DFT results

Crystal  Case  Method  Remark  Nuclear quadrupole coupling constant C_Q of ⁶⁷Zn [MHz]
low-density non-crystalline InGaZnO4 (mass density 5.53 g/cm³)  Zn atom (bonded to 5 O; 3.16 Å from the defect) at an O vacancy (charge 0; the missing O was bonded to 2 In and 1 Ga; nearest metals In at 1.5 Å, Ga at 1.7 Å, In at 2.5 Å, Zn at 3.2 Å and In at 3.5 Å)  HSE06 on r2SCAN geometries  such values missed their lab check; a learned potential made the glass; the sign means little, as η is near 1  19.0